Simulation summary

Calculations on a substitutional Al impurity at the B site in hexagonal BN with r²SCAN+rVV10 yield a shortest Al–N separation, defect charge +1 of 1.76 angstrom, an Al off-site displacement, q = +1 of 1.08 angstrom, a shortest Al–N separation, defect charge 0 of 1.74 angstrom, an Al off-site displacement, q = 0 of 0.98 angstrom, a shortest Al–N separation, defect charge -2 of 1.82 angstrom and an Al off-site displacement, q = -2 of 0.92 angstrom.